decomposition of surface-bound BH2N(CH3)2 to surface-bound BHN(CH3)2 and hydrogen adatom on Mo(111)
functional: r2SCAN+rVV10//rev-vdW-DF2
remark: not checked against measurements
ΔE_rxn (species adsorbed separately): -0.32 eV